First-principles data

compound & system & theory & remark & ³⁵Cl A-tensor eigenvalue with the smallest absolute value [MHz] & ³⁵Cl principal hyperfine coupling constant of intermediate magnitude [MHz] & chlorine-35 hyperfine interaction principal value of greatest magnitude [MHz] \\
\hline
4H-SiC & Be-Cl pair (Be_Si–Cl_C), 4H polytype, charge 0, spin 1/2, on the hexagonal site of C and the quasi-cubic site of Si, about C1 symmetry, nucleus: Cl with 3 Si at 2.21 to 2.50 Å and 1 Be at 2.23 Å, part of the defect, 2.5 Å from the atom with the most spin & DFT-HSE06 & the isotropic part lacks core polarization; in a test radical the isotropic part was over 25% off the all-electron value & 47.7 & 48.7 & 54.6 \\